First-principles data

Compound; Case; Method; Remark; Result
an isolated pair of neutral Xe and Re atoms; lowest electronic state found, relative to the separate atoms; scalar-relativistic MP2; "not checked against measurements; lacks spin-orbit coupling, which matters here"; "pair potential V(r) at r = 3.25 Å 0.206 eV; pair potential V(r) at r = 3.5 Å 0.080 eV; pair potential V(r) at r = 3.75 Å 0.012 eV"
an isolated pair of neutral K and Te atoms; lowest electronic state found, relative to the separate atoms; scalar-relativistic r2SCAN; not checked against measurements; "pair potential V(r) at r = 2 Å 3.709 eV; pair potential V(r) at r = 2.2 Å 0.801 eV; pair potential V(r) at r = 2.4 Å -0.772 eV; pair potential V(r) at r = 2.6 Å -1.576 eV"
pair of neutral O and Sr atoms in vacuum; lowest-energy electronic solution found, vs. two non-interacting atoms; scalar-relativistic PBE0; not checked against measurements; "pair potential V(r) at r = 0.45 Å 867.7 eV; pair potential V(r) at r = 0.5 Å 646.2 eV; pair potential V(r) at r = 0.6 Å 376.5 eV; pair potential V(r) at r = 0.7 Å 221.0 eV; pair potential V(r) at r = 0.8 Å 127.8 eV; pair potential V(r) at r = 0.9 Å 73.42 eV"
pair of neutral V and Zn atoms in vacuum; lowest-energy electronic solution found, vs. two non-interacting atoms; scalar-relativistic PBE0; not checked against measurements; "pair potential V(r) at r = 2 Å 1.220 eV; pair potential V(r) at r = 2.2 Å 0.193 eV; pair potential V(r) at r = 2.4 Å -0.241 eV"
an isolated pair of neutral O and Sn atoms; lowest electronic state found, relative to the separate atoms; scalar-relativistic MP2; not checked against measurements; "pair potential V(r) at r = 1.1 Å 37.21 eV; pair potential V(r) at r = 1.2 Å 19.59 eV; pair potential V(r) at r = 1.3 Å 8.414 eV; pair potential V(r) at r = 1.4 Å 1.561 eV; pair potential V(r) at r = 1.5 Å -2.477 eV; pair potential V(r) at r = 1.6 Å -4.717 eV"
pair of neutral Li and Al atoms in vacuum; lowest-energy electronic solution found, vs. two non-interacting atoms; scalar-relativistic ωB97M-V; not checked against measurements; "pair potential V(r) at r = 0.6 Å 88.73 eV; pair potential V(r) at r = 0.7 Å 54.13 eV; pair potential V(r) at r = 0.8 Å 34.46 eV; pair potential V(r) at r = 0.9 Å 22.99 eV; pair potential V(r) at r = 1 Å 16.04 eV; pair potential V(r) at r = 1.1 Å 11.59 eV"
pair of neutral Cr and As atoms in vacuum; lowest-energy electronic solution found, vs. two non-interacting atoms; scalar-relativistic r2SCAN; not checked against measurements; "pair potential V(r) at r = 1.2 Å 42.02 eV; pair potential V(r) at r = 1.3 Å 26.56 eV; pair potential V(r) at r = 1.4 Å 16.50 eV; pair potential V(r) at r = 1.5 Å 9.647 eV; pair potential V(r) at r = 1.6 Å 5.166 eV; pair potential V(r) at r = 1.8 Å 0.413 eV"
pair of neutral Na and Co atoms in vacuum; lowest-energy electronic solution found, vs. two non-interacting atoms; scalar-relativistic ωB97M-V; not checked against measurements; "pair potential V(r) at r = 1 Å 48.72 eV; pair potential V(r) at r = 1.1 Å 30.27 eV; pair potential V(r) at r = 1.2 Å 19.27 eV; pair potential V(r) at r = 1.3 Å 12.51 eV; pair potential V(r) at r = 1.4 Å 8.016 eV; pair potential V(r) at r = 1.5 Å 5.176 eV"
pair of neutral N and Os atoms in vacuum; lowest-energy electronic solution found, vs. two non-interacting atoms; scalar-relativistic MP2; not checked against measurements; "pair potential V(r) at r = 0.2 Å 8344.4 eV; pair potential V(r) at r = 0.3 Å 3332.2 eV; pair potential V(r) at r = 0.35 Å 2230.7 eV; pair potential V(r) at r = 0.4 Å 1536.6 eV; pair potential V(r) at r = 0.45 Å 1090.6 eV; pair potential V(r) at r = 0.5 Å 792.8 eV"
pair of neutral Co and W atoms in vacuum; lowest-energy electronic solution found, vs. two non-interacting atoms; scalar-relativistic MP2; "not checked against measurements; lacks spin-orbit coupling, which matters here"; "pair potential V(r) at r = 1 Å 125.5 eV; pair potential V(r) at r = 1.1 Å 71.35 eV; pair potential V(r) at r = 1.2 Å 38.91 eV"
an isolated pair of neutral Cd and Te atoms; lowest electronic state found, relative to the separate atoms; scalar-relativistic MP2; "not checked against measurements; less sure, as one determinant describes the pair poorly"; "pair potential V(r) at r = 0.8 Å 707.5 eV; pair potential V(r) at r = 0.9 Å 452.3 eV"
an isolated pair of neutral Cl and Re atoms; lowest electronic state found, relative to the separate atoms; scalar-relativistic CCSD(T); not checked against measurements; pair potential V(r) at r = 0.9 Å 211.7 eV
an isolated pair of neutral Zr and In atoms; lowest electronic state found, relative to the separate atoms; scalar-relativistic ωB97M-V; not checked against measurements; "pair potential V(r) at r = 0.3 Å 11466.8 eV; pair potential V(r) at r = 0.35 Å 7882.6 eV; pair potential V(r) at r = 0.4 Å 5443.1 eV; pair potential V(r) at r = 0.45 Å 3861.6 eV; pair potential V(r) at r = 0.5 Å 2837.8 eV; pair potential V(r) at r = 0.6 Å 1637.7 eV"
an isolated pair of neutral Ne and Al atoms; lowest electronic state found, relative to the separate atoms; scalar-relativistic r2SCAN; not checked against measurements; "pair potential V(r) at r = 2.6 Å 0.113 eV; pair potential V(r) at r = 2.8 Å 0.051 eV; pair potential V(r) at r = 3 Å 0.018 eV"
pair of neutral C and Ti atoms in vacuum; lowest-energy electronic solution found, vs. two non-interacting atoms; scalar-relativistic PBE0; not checked against measurements; "pair potential V(r) at r = 0.35 Å 842.5 eV; pair potential V(r) at r = 0.4 Å 607.1 eV; pair potential V(r) at r = 0.45 Å 451.6 eV; pair potential V(r) at r = 0.5 Å 341.1 eV; pair potential V(r) at r = 0.6 Å 192.6 eV; pair potential V(r) at r = 0.7 Å 105.9 eV"
pair of neutral O and Ba atoms in vacuum; lowest-energy electronic solution found, vs. two non-interacting atoms; scalar-relativistic ωB97M-V; not checked against measurements; "pair potential V(r) at r = 0.2 Å 8064.3 eV; pair potential V(r) at r = 0.25 Å 4962.6 eV; pair potential V(r) at r = 0.3 Å 3279.2 eV; pair potential V(r) at r = 0.35 Å 2285.7 eV; pair potential V(r) at r = 0.4 Å 1634.8 eV; pair potential V(r) at r = 0.45 Å 1183.2 eV"
pair of neutral Al and Fe atoms in vacuum; lowest-energy electronic solution found, vs. two non-interacting atoms; scalar-relativistic ωB97M-V; not checked against measurements; "pair potential V(r) at r = 1 Å 56.69 eV; pair potential V(r) at r = 1.1 Å 35.83 eV; pair potential V(r) at r = 1.2 Å 22.82 eV; pair potential V(r) at r = 1.3 Å 14.83 eV; pair potential V(r) at r = 1.4 Å 9.741 eV; pair potential V(r) at r = 1.5 Å 6.178 eV"
an isolated pair of neutral S and Ar atoms; lowest electronic state found, relative to the separate atoms; scalar-relativistic Hartree-Fock; not checked against measurements; "pair potential V(r) at r = 0.15 Å 10236.4 eV; pair potential V(r) at r = 0.2 Å 5883.0 eV; pair potential V(r) at r = 0.25 Å 3724.3 eV; pair potential V(r) at r = 0.3 Å 2565.9 eV; pair potential V(r) at r = 0.35 Å 1828.6 eV; pair potential V(r) at r = 0.4 Å 1296.7 eV"
pair of neutral Na and Ti atoms in vacuum; lowest-energy electronic solution found, vs. two non-interacting atoms; scalar-relativistic LDA; not checked against measurements; pair potential V(r) at r = 2.6 Å -0.936 eV
pair of neutral F and Ir atoms in vacuum; lowest-energy electronic solution found, vs. two non-interacting atoms; scalar-relativistic LDA; not checked against measurements; "pair potential V(r) at r = 0.2 Å 10760.6 eV; pair potential V(r) at r = 0.25 Å 6630.1 eV; pair potential V(r) at r = 0.3 Å 4265.8 eV; pair potential V(r) at r = 0.35 Å 2839.6 eV; pair potential V(r) at r = 0.4 Å 1964.9 eV; pair potential V(r) at r = 0.45 Å 1401.2 eV"
pair of neutral Cl and Xe atoms in vacuum; lowest-energy electronic solution found, vs. two non-interacting atoms; scalar-relativistic MP2; not checked against measurements; "pair potential V(r) at r = 1.5 Å 26.93 eV; pair potential V(r) at r = 1.6 Å 18.68 eV; pair potential V(r) at r = 1.8 Å 9.069 eV; pair potential V(r) at r = 2 Å 4.213 eV; pair potential V(r) at r = 2.2 Å 1.822 eV; pair potential V(r) at r = 2.4 Å 0.719 eV"
pair of neutral Mg and Si atoms in vacuum; lowest-energy electronic solution found, vs. two non-interacting atoms; scalar-relativistic Hartree-Fock; not checked against measurements; "pair potential V(r) at r = 0.35 Å 1114.4 eV; pair potential V(r) at r = 0.4 Å 814.5 eV; pair potential V(r) at r = 0.45 Å 622.7 eV; pair potential V(r) at r = 0.5 Å 495.3 eV; pair potential V(r) at r = 0.6 Å 291.3 eV; pair potential V(r) at r = 0.7 Å 171.0 eV"
an isolated pair of neutral O and Ti atoms; lowest electronic state found, relative to the separate atoms; scalar-relativistic MP2; not checked against measurements; "pair potential V(r) at r = 0.9 Å 34.65 eV; pair potential V(r) at r = 1 Å 17.57 eV; pair potential V(r) at r = 1.1 Å 7.199 eV; pair potential V(r) at r = 1.2 Å 0.570 eV; pair potential V(r) at r = 1.3 Å -3.600 eV; pair potential V(r) at r = 1.4 Å -5.995 eV"
pair of neutral Nb and La atoms in vacuum; lowest-energy electronic solution found, vs. two non-interacting atoms; scalar-relativistic r2SCAN; "not checked against measurements; r2SCAN's free La atom has a configuration that isn't the lowest in CCSD(T)"; "pair potential V(r) at r = 1.8 Å 3.009 eV; pair potential V(r) at r = 2 Å -1.513 eV; pair potential V(r) at r = 2.2 Å -2.732 eV"
pair of neutral S and Tl atoms in vacuum; lowest-energy electronic solution found, vs. two non-interacting atoms; scalar-relativistic r2SCAN; "not checked against measurements; lacks spin-orbit coupling, which matters here"; "pair potential V(r) at r = 1.6 Å 8.613 eV; pair potential V(r) at r = 1.8 Å 1.207 eV; pair potential V(r) at r = 2 Å -1.836 eV; pair potential V(r) at r = 2.2 Å -2.862 eV"
pair of neutral N and Y atoms in vacuum; lowest-energy electronic solution found, vs. two non-interacting atoms; scalar-relativistic CCSD(T); not checked against measurements; "pair potential V(r) at r = 0.15 Å 9086.4 eV; pair potential V(r) at r = 0.2 Å 5304.6 eV; pair potential V(r) at r = 0.25 Å 3430.7 eV; pair potential V(r) at r = 0.3 Å 2277.2 eV; pair potential V(r) at r = 0.35 Å 1555.4 eV; pair potential V(r) at r = 0.4 Å 1095.1 eV"
pair of neutral Cu and As atoms in vacuum; lowest-energy electronic solution found, vs. two non-interacting atoms; scalar-relativistic CCSD(T); not checked against measurements; pair potential V(r) at r = 2 Å -1.598 eV
pair of neutral Ca and Cu atoms in vacuum; lowest-energy electronic solution found, vs. two non-interacting atoms; scalar-relativistic Hartree-Fock; not checked against measurements; "pair potential V(r) at r = 1.8 Å 4.368 eV; pair potential V(r) at r = 2 Å 2.396 eV; pair potential V(r) at r = 2.2 Å 1.216 eV"
an isolated pair of neutral Ag and Lu atoms; lowest electronic state found, relative to the separate atoms; scalar-relativistic ωB97M-V; not checked against measurements; "pair potential V(r) at r = 1.5 Å 24.92 eV; pair potential V(r) at r = 1.6 Å 15.99 eV; pair potential V(r) at r = 1.8 Å 6.203 eV; pair potential V(r) at r = 2 Å 1.789 eV; pair potential V(r) at r = 2.2 Å -0.324 eV; pair potential V(r) at r = 2.4 Å -1.344 eV"
an isolated pair of neutral Ca and Ti atoms; lowest electronic state found, relative to the separate atoms; scalar-relativistic r2SCAN; not checked against measurements; "pair potential V(r) at r = 0.5 Å 903.0 eV; pair potential V(r) at r = 0.6 Å 534.2 eV; pair potential V(r) at r = 0.7 Å 317.6 eV"
an isolated pair of neutral He and N atoms; lowest electronic state found, relative to the separate atoms; scalar-relativistic LDA; not checked against measurements; "pair potential V(r) at r = 0.05 Å 3042.5 eV; pair potential V(r) at r = 0.07 Å 1969.7 eV; pair potential V(r) at r = 0.1 Å 1207.8 eV; pair potential V(r) at r = 0.125 Å 872.9 eV; pair potential V(r) at r = 0.15 Å 659.4 eV; pair potential V(r) at r = 0.2 Å 405.4 eV"
pair of neutral I and Pt atoms in vacuum; lowest-energy electronic solution found, vs. two non-interacting atoms; scalar-relativistic MP2; not checked against measurements; pair potential V(r) at r = 1.1 Å 215.7 eV